First-principles data

SrHgSn [P63mc, no. 186], under uniaxial strain of +2% in the [0001] direction
functional: DFT-PBEsol
atomic volume: 28.3 Å^3/atom

LiAlSiO4 [I-4]
functional: PET-MAD-S 1.6 (machine-learned potential)
polycrystalline shear modulus in the Voigt-Reuss-Hill approximation: 43.73 GPa
E_VRH: 107.2 GPa
second-order elastic constant C11: 108.1 GPa
second-order elastic constant C12: 23.97 GPa
second-order elastic constant C13: 54.89 GPa
second-order elastic constant C33: 111.6 GPa

Ag2B2Te3Se [C2]
functional: PET-OMat-S (machine-learned potential)
elastic Debye temperature θD: 225.5 K

H5NBr2 [Imm2, no. 44]
functional: HSE06+D3
remark: without LO-TO splitting
highest phonon wavenumber at q = 0 (without LO–TO splitting): 3328 1/cm

trinickel silicide [Pm-3m, no. 221]
functional: DFT-r2SCAN
formation energy: -0.44 eV atom⁻¹
lab value: formation enthalpy -148.5 kJ/mol (L12)

YPd2Al [P63/mmc, no. 194], at 9 GPa
functional: LDA+SOC
average DOS within approximately ±0.2 eV of the Fermi level: 0.541 states/eV per atom

Ba2IrH5 [I4mm, no. 107]
functional: DFT (LDA)
atomic volume: 15.4 Å^3/atom

BeCdZn2Te4 [P-4m2, no. 115]
functional: PET-OMat-S (machine-learned potential)
second-order elastic constant C44: 27.95 GPa
Voigt-Reuss-Hill Poisson ratio ν_VRH: 0.284
aggregate compressional wave velocity VP: 3.657 km/s
polycrystalline transverse sound velocity: 2.008 km/s
elastic Debye temperature θD: 216.2 K

Zr3Pt2RhZn3 [P-62m, no. 189]
functional: DFT-PBEsol
second-order elastic constant C33: 146.1 GPa
second-order elastic constant C44: 70.37 GPa
Voigt-Reuss-Hill Poisson ratio ν_VRH: 0.368
aggregate compressional wave velocity VP: 4.500 km/s
polycrystalline transverse sound velocity: 2.059 km/s
elastic Debye temperature θD: 270.2 K

CuInSnTe4 [I-4, no. 82]
functional: HLE17
hole conductivity effective mass (directional harmonic mean): 0.425 m_0

In3Al2P4Sb [Imm2]
functional: r²SCAN+D3(BJ)
theoretical band gap: 0.95 eV

ScZrNi2 [Fm-3m], on the lattice of ScZrRu2
functional: WC
average DOS within approximately ±0.2 eV of the Fermi level: 0.912 states/eV per atom
Fermi-surface average of vF: 3.772 10⁵ m/s
maximum atom-resolved spin moment: 0.000 μB